formula  space group  method  mean Fe–neighbor distance (4 nearest neighbors) [Å]
CoFe3Y2B4  C222, No. 21  DFT-PBEsol  1.976